Computed values

- hafnium oxide (HfO2) (space group Pca21), diffusion of interstitial tantalum, polar orthorhombic, charge state +2, unpaired electrons: 1: DFT-r2SCAN (remark: r2SCAN's barrier changed by +0.33 eV from the smaller supercell to the larger, so it may not be converged in the cell's size) migration barrier (along [0 0 1]) 2.31 eV, upper bound on the migration barrier (within the (0 1 0) plane) 2.40 eV
- GeSi64 (110) surface (space group P-43m), GeSi16 termination above 16 Si: DFT-r2SCAN work function 4.84 eV
- Ba4Ga2O7 (space group P21/c), Mg on Ga's site, site 4e at 0.07 0.07 0.2, in the growth that favours it most: r2SCAN with HSE06 band edges formation energy with Fermi level at valence band top (charge +1) -0.34 eV, formation energy with Fermi level at valence band top (charge 0) 1.14 eV, formation energy with Fermi level at valence band top (charge -1) 2.36 eV
- Ta2La3N5S2 (001) surface (space group I4/mmm), S termination above La: DFT-r2SCAN outer atoms move out from slab middle (S) 0.02 Å
- Al3GaO6 (space group R-3), fluorine replacing oxygen, 18f position, fractional coordinates 0.0, 0.31, 0.13, synthesis conditions most favouring the defect: r2SCAN with HSE06 band edges (remark: further charges may be stable) formation energy with Fermi level in mid gap 0.49 eV
- scandium vanadate (ScVO4) (space group Cmcm), self-trapped hole polaron: DFT-r2SCAN trapping energy 0.45 eV, level above valence band 1.45 eV, distortion energy 1.00 eV
- BeMgSe2 (space group I-42d), erbium replacing magnesium: r2SCAN with HSE06 band edges (remark: further charges may be stable; 4f levels left out) transition level above valence band (+1/0) 3.09 eV, transition level below conduction band (+1/0) 0.56 eV
- diamond cubic Si (space group Fd-3m), Au on Si's site next to interstitial Si: DFT-r2SCAN (remark: Au_Si–Si_i(0) has rearranged away from the named sites) metastable transition level above valence band (0/-1) 0.71 eV
- cubic Laves phase Ir2Y (100) surface, 2 Ir termination above Y: DFT-r2SCAN work function 4.64 eV
- Ni3Mg2O8 (100) surface (space group C2/m), Mg termination above 4 O: r2SCAN+U outer atoms move out from slab middle (Mg) -1.53 Å
- YSrF5 (space group C2/c), lanthanum replacing strontium: DFT-HSE06 transition level above valence band (+1/0) 8.48 eV, transition level below conduction band (+1/0) 1.00 eV, transition level above valence band (0/-1) 8.88 eV, transition level below conduction band (0/-1) 0.61 eV
- pyrochlore-type scandium disilicate, neutral vacant silicon site, Si-rich: DFT-r2SCAN change of net moment 0.0 μB
- h-boron nitride (space group P63/mmc), hydrogen interstitial next to a boron antisite on the nitrogen site: DFT-HSE06 (remark: shallow levels aren't counted) highest stable charge 1 e, lowest stable charge -1 e
- zinc-blende ZnSe, vacant zinc site next to nitrogen replacing selenium: DFT-HSE06 (remark: the host may rearrange around N_Se–v_Zn(+1); N_Se–v_Zn can rearrange into a lower defect; shallow levels aren't counted) highest stable charge 1 e
- WCoLa3O6S3 (space group P63/m), fluorine replacing oxygen, growth conditions most conducive to defect formation: r2SCAN with HSE06 band edges (remark: further charges may be stable) formation energy with Fermi level at valence band top (charge +1) -0.61 eV
- Cu2SrGe2 (103) surface (space group I4/mmm), Cu termination above Ge: DFT-r2SCAN outer atoms move out from slab middle (Cu) -0.42 Å
- carbon (C), diffusion of interstitial iron, diamond-cubic, charge state 0, unpaired electrons: 2: CCSD(T) embedded in RPA+ migration barrier (in all three dimensions) 1.11 eV
- UO2(IO3)2 (space group P21/c), (011) surface, ending in I over O, from the bulk band edges: DFT-HSE06 ionization energy 7.90 eV
- chalcopyrite silver aluminum telluride, neutral vacant aluminum site, Al-rich: r2SCAN+rVV10 unrelaxed formation energy 3.62 eV
- Ge3(PO4)F3 (space group P1), (1-11) surface, ending in O (out of OF) over GeOF, from the bulk band edges: DFT-HSE06 ionization energy 7.87 eV
- Bi2SrO6 (space group P-31m), native oxygen interstitial, assuming phase equilibrium with the bulk decomposition products: r2SCAN with HSE06 band edges formation energy with Fermi level in mid gap 0.97 eV
- M-gadolinium niobate (010) surface, 2 O termination above Gd, from the bulk band edges: DFT-HSE06 electron affinity 3.06 eV
- ferroelectric LiTaO3 (space group R3c), Ti on Li's site: DFT-HSE06 emission width at 300 K (hole capture at charge +2) 0.74 eV
- LiVO5Te (space group P212121), vacant vanadium site: r2SCAN with HSE06 band edges transition level above valence band (0/-1) 1.49 eV, transition level below conduction band (0/-1) 2.53 eV, transition level above valence band (-1/-3) 2.04 eV, transition level below conduction band (-1/-3) 1.98 eV, transition level above valence band (-3/-5) 3.04 eV, transition level below conduction band (-3/-5) 0.98 eV